DFT results

SrCa3Al3Si5 in P3m1 | r2SCAN | ΔEf: -0.43 eV atom⁻¹
W2IrAl2 in I4/mmm, No. 139 | r2SCAN | cell volume per atom: 14.8 A^3/atom